Calculated properties

Q: What does harmonic transition-state theory on RPBE//rev-vdW-DF2 give for the reaction MoO2I2* + BH2* → MoO2I* + BH2I* on Mo(110) (remark: no saddle, and the path may rise further; a reactant or product has no intact minimum)?
A: The log10 of the forward rate constant in s⁻¹ (200 °C, per site at unit coverages) is -3.3, the log10 of the forward rate constant in s⁻¹ (300 °C, per site at unit coverages) is -0.5 and the log10 of the forward rate constant in s⁻¹ (400 °C, per site at unit coverages) is 1.4.

Q: What does harmonic transition-state theory on optB88-vdW//rev-vdW-DF2 give for the surface reaction COH_ads → OH_ads + C_ads over Ru(10-11) (remark: the same calculation in rev-vdW-DF2 missed its lab check on barriers)?
A: The log10 of the forward rate constant in s⁻¹ (200 °C) is 2.2, the log10 of the forward rate constant in s⁻¹ (300 °C) is 4.1, the log10 of the forward rate constant in s⁻¹ (400 °C) is 5.3 and the log10 of the backward rate constant in s⁻¹ (300 °C, per site at unit coverages) is -2.1.